DFT results

Cu2SO4 in Fddd
functional: r2SCAN+D4
electron density-of-states effective mass: 0.92 m_e
closest approach in energy of the next band to the lowest conduction band in the vicinity of the CBM: 0.90 eV
smallest principal value of the conduction-band effective mass tensor: 0.52 m_e
m*_e along the heaviest axis: 1.27 m_e
splitting between the lowest and next conduction bands at the conduction band minimum: 1.13 eV
hole density-of-states effective mass: 7.82 m_e

ThBi2O3S2 in P4/nmm
functional: r2SCAN+rVV10
electron density-of-states effective mass: 1.18 m_e
smallest principal value of the conduction-band effective mass tensor: 0.16 m_e
splitting between the lowest and next conduction bands at the conduction band minimum: 0.13 eV
hole density-of-states effective mass: 1.08 m_e
hole effective mass in the lightest direction: 0.13 m_e
separation ΔE between the top valence band and the next lower band at the hole band edge: 0.12 eV

zinc-blende ZnS in F-43m
functional: r2SCAN
electron density-of-states effective mass: 0.199 m_e
smallest principal value of the conduction-band effective mass tensor: 0.205 m_e
m*_e along the heaviest axis: 0.205 m_e
splitting between the lowest and next conduction bands at the conduction band minimum: 4.16 eV
hole density-of-states effective mass: 2.221 m_e
hole effective mass in the lightest direction: 0.757 m_e
lab value: electron mass = 0.3 m_e (zincblende, 298 K), hole mass = 0.59 m_e (zincblende, 300 K)

Tl3SbS4 in P-1
functional: r2SCAN+rVV10
electron density-of-states effective mass: 0.62 m_e
smallest principal value of the conduction-band effective mass tensor: 0.30 m_e
m*_e along the heaviest axis: 0.59 m_e
splitting between the lowest and next conduction bands at the conduction band minimum: 0.46 eV
hole density-of-states effective mass: 2.51 m_e
hole effective mass in the lightest direction: 0.59 m_e

Tl2TeO6 in P321
functional: r2SCAN+rVV10
electron density-of-states effective mass: 0.15 m_e
smallest principal value of the conduction-band effective mass tensor: 0.15 m_e
m*_e along the heaviest axis: 0.15 m_e
splitting between the lowest and next conduction bands at the conduction band minimum: 3.77 eV
hole density-of-states effective mass: 3.81 m_e
hole effective mass in the lightest direction: 2.82 m_e

Nb2O3Br4 in C2
functional: r2SCAN+rVV10
electron density-of-states effective mass: 13.99 m_e
smallest principal value of the conduction-band effective mass tensor: 4.55 m_e
m*_e along the heaviest axis: 17.89 m_e
splitting between the lowest and next conduction bands at the conduction band minimum: 0.76 eV
hole density-of-states effective mass: 4.16 m_e
hole effective mass in the lightest direction: 0.90 m_e

Ga2BeO4 in I-42d
functional: r2SCAN
electron density-of-states effective mass: 0.34 m_e
smallest principal value of the conduction-band effective mass tensor: 0.33 m_e
m*_e along the heaviest axis: 0.37 m_e
splitting between the lowest and next conduction bands at the conduction band minimum: 3.01 eV
hole density-of-states effective mass: 26.11 m_e
hole effective mass in the lightest direction: 4.68 m_e

Mo2TeSe3 in P3m1
functional: r2SCAN
electron density-of-states effective mass: 2.47 m_e
smallest principal value of the conduction-band effective mass tensor: 0.60 m_e
m*_e along the heaviest axis: 0.82 m_e
splitting between the lowest and next conduction bands at the conduction band minimum: 0.71 eV
hole density-of-states effective mass: 1.46 m_e
hole effective mass in the lightest direction: 0.98 m_e

PdK2Br6 in Fm-3m
functional: r2SCAN+rVV10
electron density-of-states effective mass: 0.83 m_e
smallest principal value of the conduction-band effective mass tensor: 0.418 m_e
m*_e along the heaviest axis: 0.418 m_e
splitting between the lowest and next conduction bands at the conduction band minimum: 1.29 eV
hole density-of-states effective mass: 5.384 m_e
hole effective mass in the lightest direction: 1.31 m_e

MgSr2O2Cl2 in I4/mmm
functional: r2SCAN+rVV10
electron density-of-states effective mass: 0.52 m_e
smallest principal value of the conduction-band effective mass tensor: 0.45 m_e
m*_e along the heaviest axis: 0.71 m_e
splitting between the lowest and next conduction bands at the conduction band minimum: 0.75 eV
hole density-of-states effective mass: 3.50 m_e
hole effective mass in the lightest direction: 1.21 m_e

La2MgO4 in Cmce
functional: r2SCAN+rVV10
electron density-of-states effective mass: 0.97 m_e
smallest principal value of the conduction-band effective mass tensor: 0.65 m_e
m*_e along the heaviest axis: 1.65 m_e
splitting between the lowest and next conduction bands at the conduction band minimum: 0.92 eV
hole density-of-states effective mass: 5.17 m_e
hole effective mass in the lightest direction: 1.40 m_e

SiSe2 in P21/c
functional: r2SCAN+rVV10
electron density-of-states effective mass: 1.03 m_e
smallest principal value of the conduction-band effective mass tensor: 0.48 m_e
m*_e along the heaviest axis: 0.80 m_e
splitting between the lowest and next conduction bands at the conduction band minimum: 0.42 eV
hole density-of-states effective mass: 3.83 m_e
hole effective mass in the lightest direction: 1.18 m_e

In3I2Cl in C2/m
functional: r2SCAN+rVV10
electron density-of-states effective mass: 0.30 m_e
smallest principal value of the conduction-band effective mass tensor: 0.17 m_e
m*_e along the heaviest axis: 0.59 m_e
splitting between the lowest and next conduction bands at the conduction band minimum: 0.34 eV
hole density-of-states effective mass: 0.44 m_e
hole effective mass in the lightest direction: 0.19 m_e

ZnFeKAs2 in I-4m2
functional: r2SCAN
electron density-of-states effective mass: 1.14 m_e
smallest principal value of the conduction-band effective mass tensor: 1.13 m_e
m*_e along the heaviest axis: 1.56 m_e
splitting between the lowest and next conduction bands at the conduction band minimum: 0.27 eV
hole density-of-states effective mass: 0.50 m_e
hole effective mass in the lightest direction: 0.38 m_e

GaGe3Te in R-3m
functional: r2SCAN+D4
electron density-of-states effective mass: 0.27 m_e
closest approach in energy of the next band to the lowest conduction band in the vicinity of the CBM: 0.55 eV
smallest principal value of the conduction-band effective mass tensor: 0.08 m_e
m*_e along the heaviest axis: 32.83 m_e
splitting between the lowest and next conduction bands at the conduction band minimum: 0.55 eV
hole density-of-states effective mass: 0.48 m_e

GaBe2CuSe4 in I-4
functional: r2SCAN
electron density-of-states effective mass: 0.668 m_e
smallest principal value of the conduction-band effective mass tensor: 0.273 m_e
m*_e along the heaviest axis: 0.531 m_e
splitting between the lowest and next conduction bands at the conduction band minimum: 2.11 eV
hole density-of-states effective mass: 2.172 m_e
hole effective mass in the lightest direction: 0.825 m_e